Simulation summary

Q: What does HSE06@PBE give for monoclinic Mg5Zn2O7(001) surface (C2/m) (d_slab = 13.2 Å)?
A: The electron affinity is 2.2 eV.

Task: estimate the revPBE result for the (100) surface of PbGeSSe (Pmn21) (8.0 Å film).
Answer: electron affinity 3.5 eV